Computed values

Crystal & System & Method & Remark & Result \\
\hline
a-SiO2 with an OH site density of 4.1 sites/nm² & reaction O-H* + Ir(acac)3 → O-Ir(acac)2* + Hacac (Ir(acac)3 = tris(acetylacetonato)iridium) at a full inhibitor layer of (dimethylamino)trimethylsilane (bound by SiMe3(NMe2) + H* → SiC3H9* + C2H7N; 2.8 per nm²), surface cell area 1.45 nm² & HSE06-D3(BJ)//r2SCAN+rVV10 & not checked against measurements; from a constrained structure, not a true saddle; one patch of a glass that a learned potential made; the slab has a lower form & E_TS relative to the separated reactants 4.02 eV \\
a-Si3N4 slab terminated by NH2 (4.3 nm⁻²) and NH (4.3 nm⁻²) & reaction [C5H7O2]* + Ru(dmpd)2 → dmpd* + [C5H7O2]Ru(dmpd) (Ru(dmpd)2 = bis(2,4-dimethylpentadienyl)ruthenium) at a full inhibitor layer of acetylacetone (enol) (bound by Hacac + NH2* → C5H7O2* + NH3; 3.4 per nm²), surface cell area 1.16 nm² & HSE06-D3(BJ)//r2SCAN+rVV10 & not checked against measurements; from a constrained structure, not a true saddle; its edge-sharing tetrahedra may be unusually reactive; one patch of a glass that a learned potential made; the slab has a lower form & E_TS relative to the separated reactants 7.47 eV; energy barrier with respect to the adsorbed state 8.19 eV \\
W (110), bare & reaction HfCp(NMe2)3 → C11H22HfN3* + H* (by C-H scission; HfCp(NMe2)3 = (cyclopentadienyl)tris(dimethylamido)hafnium) at a full inhibitor layer of octylphosphonic acid (bound by OctPO3H2 → PC8H18O3* + ½ H2; 5.4 per nm²), surface cell area 1.48 nm² & r2SCAN+rVV10 & not checked against measurements; a surface atom is drawn up, over an unknown barrier; from a constrained structure, not a true saddle & E_TS relative to the separated reactants 11.05 eV; energy barrier with respect to the adsorbed state 11.62 eV; change in transition-state energy due to the inhibitor (inhibited − uninhibited, most favorable site on each) 14.26 eV \\
Ru (0001), bare & reaction Hf(NMe2)4 → C8H23HfN4* + H* (by C-H scission; Hf(NMe2)4 = tetrakis(dimethylamido)hafnium) at a full inhibitor layer of 1,2,4-triazole (bound by triazole → C2H3N3*; 3.8 per nm²), less one molecule per cell,, surface cell area 1.57 nm² & optB88-vdW//r2SCAN+rVV10 & not checked against measurements; an unconfirmed saddle & E_TS relative to the separated reactants -0.34 eV; energy barrier with respect to the adsorbed state 0.81 eV; change in transition-state energy due to the inhibitor (inhibited − uninhibited, most favorable site on each) 2.39 eV \\
a-Al2O3 with an OH site density of 7.2 sites/nm² & reaction [C5H7O2]* + Ru(EtCp)2 → EtCp* + [C5H7O2]Ru(EtCp)* (Ru(EtCp)2 = bis(ethylcyclopentadienyl)ruthenium) at a full inhibitor layer of acetylacetone (enol) (bound by Hacac + OH* → C5H7O2* + H2O; 3.6 per nm²), surface cell area 1.11 nm² & HSE06-D3(BJ)//r2SCAN+rVV10 & not checked against measurements; a surface atom is drawn up, over an unknown barrier; from a constrained structure, not a true saddle; one patch of a glass that a learned potential made; the slab has a lower form & E_TS relative to the separated reactants 3.67 eV \\
amorphous HfO2 with 6.7 OH per nm² & reaction [C4H9S]* + Hf(OtBu)4 → OtBu* + [C4H9S]Hf(OtBu)3 (Hf(OtBu)4 = tetrakis(tert-butoxo)hafnium) at a full inhibitor layer of butanethiol (bound by BuSH + OH* → C4H9S* + H2O; 3.3 per nm²), 1.19 nm² cell & r2SCAN+rVV10 & not checked against measurements; from a constrained structure, not a true saddle; one patch of a glass that a learned potential made & E_TS relative to the separated reactants 0.80 eV \\